Simulation summary

At the MACE-MPA-0 (machine-learned potential) level, VScSi2 (No. 51) (at 2.5 gigapascals) shows a cell volume per atom of 14.5 Å³/atom. At the PBE level, GaInSe3 (No. 194) (at the lattice parameters of InGaS3) shows an average nearest-neighbor distance ⟨d_NN⟩ of 2.475 Å and a first-shell ⟨d⟩ at the Se site of 2.565 Å.